Computed values

* gaseous MoCp2Me2⁻, doublet, anion of: bis(cyclopentadienyl)dimethylmolybdenum: ωB97X-D3(BJ) highest Hirshfeld spin population on one cyclopentadienyl ligand 0.21, spin population (Hirshfeld) of each Me ligand 0.02
* O⁺ fragment ion production via e⁻ + OsOCl → OsCl + O⁺ + 2e⁻ in the gas phase: B2GP-PLYP-D3(BJ)//ωB97X-D3(BJ) (remark: not checked against measurements) thermodynamic threshold (T = 0 K) 19.91 eV
* polar Pca2_1 Hf0.5Zr0.5O2(111) slab between the (0001) faces of two ruthenium electrodes shorted together, 6 cation planes thick, ordered alloy, hcp Ru strained to fit the film, abrupt single-domain model, polarization counted from cubic fluorite, with 1/2 O removed and 1/2 F added for each outermost cation at its top interface, polarized toward the top interface: r2SCAN+rVV10 (remark: not checked against measurements) out-of-plane internal field E_int in the film (positive if parallel to the polarization) 0.7 MV/cm
* amorphous-phase SiO2, one H2O molecule, transition-state structure in the ring of 8 Si and 8 O forming one cell's limiting constriction, whose centre lies 2.16 Å from the nearest atom of the undistorted network, shortest contact 2.00 Å from guest H to host O: r2SCAN+rVV10 (remark: a learned potential made the glass) harmonic vibrational frequency of the guest's 7th highest mode with the glass atoms frozen 270 cm-1, harmonic vibrational frequency of the guest's 8th highest mode with the glass atoms frozen 190 cm-1